Computed values

[PBEsol ΔSCF on r2SCAN+rVV10 geometries] bare Ge(100), with buckled dimers (p(2×2)), S atom (in F2S; bonded to 2 F, and to Ge of the surface) of reacted SF4 (split into F2S (on Ge) and 2 × F (on Ge)), coverage 0.78 per nm² (remark: its lab check passed, but had no case like this; other products may be lower; less sure, as electrons probably drifted into a level that the hole pulls down): S 2p3/2 binding energy (referenced to the vacuum level of the adsorbate-free surface, calibrated to one measured line) = 170.31 eV
[HSE06 ΔSCF on r2SCAN+rVV10 geometries] hydroxylated (111) surface of bixbyite-type Y2O3 with a bridging OH coverage of 3.1 nm⁻², S atom (in CH3O3S; bonded to 3 O and C) of the adsorbed product of the step OH* + MeSO3H → O3SMe* + H2O, coverage 0.52 per nm² (remark: its lab check passed, but had no case like this; the product may have lower forms): S 2p3/2 binding energy (referenced to the vacuum level of the adsorbate-free surface, calibrated to one measured line) = 173.41 eV